Ba3Ca (Fm-3m, #225), neutral vacant barium site (VBa) (next to 4 Ba and 4 Ca), 32-atom cell / HSE06 / D(E) averaged from about 0.4 eV below to about 0.4 eV above E_F 1.306 states/eV per atom
TiWPt2Al4 (Pmm2, #25), neutral platinum antisite on the aluminum site (PtAl) (site 4 of 4), 32-atom cell / LDA / D(E) averaged from about 0.4 eV below to about 0.4 eV above E_F 0.650 states/eV per atom
Hf4MnRh3 (P4/mmm, #123), cobalt-for-rhodium substitution (CoRh) (next to 8 Hf and 6 Rh), 1 in 12 / r2SCAN / D(E) averaged from about 0.4 eV below to about 0.4 eV above E_F 0.574 states/eV per atom / spin polarisation in the vicinity of the Fermi level 0.12 % / highest spin moment of any atom 1.629 μB
AgCu2 (I4/mmm, #139), neutral vacant copper site (VCu), 27-atom cell / AM05 / D(E) averaged from about 0.4 eV below to about 0.4 eV above E_F 0.281 states/eV per atom
Ta7NbC4 (Pm, #6) / PBEsol / D(E) averaged from about 0.4 eV below to about 0.4 eV above E_F 0.280 states/eV per atom / G_VRH 153.4 GPa / Hill Young's modulus E_H 387.1 GPa / maximum zone-centre vibrational frequency of the computational cell 706.5 cm⁻¹ / excess enthalpy over a mechanical mixture of Pnma Nb2C and Pnma Ta2C 2.261 meV/atom / Poisson's ratio (Voigt–Reuss–Hill average) 0.262
TiCrC (R3m), neutral C vacancy, 36-atom cell / r²SCAN+rVV10 / D(E) averaged from about 0.4 eV below to about 0.4 eV above E_F 0.772 states/eV per atom
PdGa4Al (I4/mcm, #140), neutral palladium antisite on the gallium site (PdGa), 24-atom cell / HSE12 / D(E) averaged from about 0.4 eV below to about 0.4 eV above E_F 0.261 states/eV per atom
Nb2W5Mo5 (C2/m, #12), rhenium-for-tungsten substitution (ReW) (next to 3 Mo, 2 Nb and 3 W), 6.67% Re / HSE06 / D(E) averaged from about 0.4 eV below to about 0.4 eV above E_F 0.370 states/eV per atom
TiF3 (Pm-3m), O substituting for F, 1 in 24 / LDA / D(E) averaged from about 0.4 eV below to about 0.4 eV above E_F 0.576 states/eV per atom / spin polarisation in the vicinity of the Fermi level 63.49 % / net μ_spin per cell 6.941 μB / highest spin moment of any atom 0.828 μB
Ni2In3 (P-3m1), Ta substituting for In (6-fold site), 1 in 18 / r2SCAN / D(E) averaged from about 0.4 eV below to about 0.4 eV above E_F 0.362 states/eV per atom
WRh3 (P63/mmc, #194), tin-for-tungsten substitution (SnW), 1 in 6 / r2SCAN / D(E) averaged from about 0.4 eV below to about 0.4 eV above E_F 0.681 states/eV per atom
Nb3W5 (Im-3m), neutral W vacancy (next to 8 W), 32-atom cell / TM / D(E) averaged from about 0.4 eV below to about 0.4 eV above E_F 0.705 states/eV per atom
SrMo17C18 (R3m, #160) / PBEsol / D(E) averaged from about 0.4 eV below to about 0.4 eV above E_F 0.390 states/eV per atom
NbAu2 (P6/mmm, #191), tin-for-niobium substitution (SnNb), 1 in 9 / r2SCAN / D(E) averaged from about 0.4 eV below to about 0.4 eV above E_F 0.452 states/eV per atom
Mo3VSe7Te (P3m1, #156), antimony-for-selenium substitution (Sb_Se) (site 7 of 7), 3.57% Sb / r²SCAN+D3(BJ) / D(E) averaged from about 0.4 eV below to about 0.4 eV above E_F 0.273 states/eV per atom / spin polarisation in the vicinity of the Fermi level -3.70 % / net μ_spin per cell 3.891 μB / highest spin moment of any atom 1.136 μB
Nb5Te4 (I4/m), Sc substituting for Nb (7-fold site), 1 in 15 / r2SCAN / D(E) averaged from about 0.4 eV below to about 0.4 eV above E_F 0.436 states/eV per atom
MgTaRh2 (P4/mmm, #123), niobium-for-tantalum substitution (NbTa), 1 in 8 / HSE06 / D(E) averaged from about 0.4 eV below to about 0.4 eV above E_F 0.357 states/eV per atom
La4As2TeS (Imma, #74), neutral vacant lanthanum site (VLa) (next to 3 As, 1 S and 2 Te), 32-atom cell / PBEsol / D(E) averaged from about 0.4 eV below to about 0.4 eV above E_F 0.324 states/eV per atom
Nb4WC2N3 (P3m1, #156) / rev-vdW-DF2 / D(E) averaged from about 0.4 eV below to about 0.4 eV above E_F 0.335 states/eV per atom
L21 ZrRu2Sn / TPSS / D(E) averaged from about 0.4 eV below to about 0.4 eV above E_F 0.212 states/eV per atom
Cu2RhSe4 (P2/m, #10), phosphorus-for-selenium substitution (PSe) (next to 2 Cu and 2 Rh), 1 in 16 / r2SCAN / D(E) averaged from about 0.4 eV below to about 0.4 eV above E_F 0.387 states/eV per atom
LaRuNAs (P4/nmm, #129) / PBEsol / D(E) averaged from about 0.4 eV below to about 0.4 eV above E_F 0.443 states/eV per atom
ZrNiCuZn (F-43m, #216), neutral vacant nickel site (VNi), 32-atom cell / r2SCAN / D(E) averaged from about 0.4 eV below to about 0.4 eV above E_F 0.647 states/eV per atom
La2Pd3AuSb4 (P-4m2, #115), neutral gold antisite on the lanthanum site (AuLa), 30-atom cell / PBEsol / D(E) averaged from about 0.4 eV below to about 0.4 eV above E_F 0.382 states/eV per atom